First-principles data

When LaYO2F2 (space group P4mm) is calculated with DFT-r2SCAN (remark: doubtful: the cell and its end members may not have kept one structure), the energy relative to the composition-weighted average of YOF and LaOF in their P4/nmm forms is 28.17 meV/atom.
When La3YO4F4 (space group I4mm) is calculated with DFT-HSE06 (remark: doubtful: it includes the strain energy of another functional's geometry), the energy relative to the composition-weighted average of YOF and LaOF in their P4/nmm forms is 16.88 meV/atom.